{"formula": "Zr2S3", "sg": "C2/m", "case": "uniaxially strained by -2.25% along [100]", "xc": "BLYP", "N(E) within ~0.2 eV of EF [states/eV per atom]": 0.479}
{"formula": "BaLa2O2", "sg": "I4/mmm", "case": "+3% biaxial strain in the (110) plane", "xc": "AM05", "remark": "doubtful: it relaxed to a cell whose proportions differ from the given one's by over 8%", "N(E) within ~0.2 eV of EF [states/eV per atom]": 1.054, "E_strained − E_unstrained [meV per atom]": 8.690, "mean in-plane stress σ∥ (positive = tensile) [GPa]": 1.655}
{"formula": "Hg2Cd2S3Se", "sg": "P4/mmm", "xc": "GGA-PBEsol", "N(E) within ~0.2 eV of EF [states/eV per atom]": 0.274}
{"formula": "Au2GeSe3", "sg": "Imm2", "xc": "AM05", "N(E) within ~0.2 eV of EF [states/eV per atom]": 0.385}
{"formula": "InZr2N", "sg": "P6_3/mmc", "case": "[0001], [1-100] shear strain component = +2.25%", "xc": "HSE", "N(E) within ~0.2 eV of EF [states/eV per atom]": 0.341, "E_strained − E_unstrained [meV per atom]": 2.606, "τ [GPa]": 2.153}
{"formula": "Co5Ta4", "sg": "I4/mmm", "xc": "optB86b-vdW", "N(E) within ~0.2 eV of EF [states/eV per atom]": 1.034}
{"formula": "NiCo2Fe5", "sg": "Cmm2", "case": "ε = +2% along [100], all other strain components zero", "xc": "r²SCAN", "N(E) within ~0.2 eV of EF [states/eV per atom]": 0.659, "spin polarization near the Fermi level [%]": -60.41, "largest on-site spin moment [Bohr magnetons]": 2.756}
{"formula": "CaAu4In2", "sg": "I4/mmm", "case": "on the lattice of CaAu4Ag2", "xc": "r²SCAN", "N(E) within ~0.2 eV of EF [states/eV per atom]": 0.302}